Computed values

- (101)-oriented α-cristobalite SiO₂ with a single-silanol surface concentration of 4.9 × 10¹⁴ cm⁻², Si atom (in Cl4Si2; bonded to 3 Cl and Si) of the adsorbed product of the step O-Si(SiCl3)Cl2* + H → O-Si(SiCl3)Cl* + HCl (earlier: Si2Cl6 binds at O-H and loses Cl as HCl; SiCl3 = trichlorosilyl), θ = 0.61 nm⁻²: r²SCAN ΔSCF on r²SCAN+rVV10 geometries (remark: not checked against measurements; the product may have lower forms) Si 2p3/2 XPS chemical shift referenced to the Si atom bonded to Si and 3 Cl in the free Si₂Cl₆ molecule -0.81 eV, ΔBE_initial-state(Si 2p3/2) vs. Si bonded to 3 Cl and Si in Si₂Cl₆(g) -0.13 eV, core-hole screening contribution to the Si 2p3/2 binding energy shift with respect to Si bound to 3 Cl and another Si in gaseous Si₂Cl₆ -0.68 eV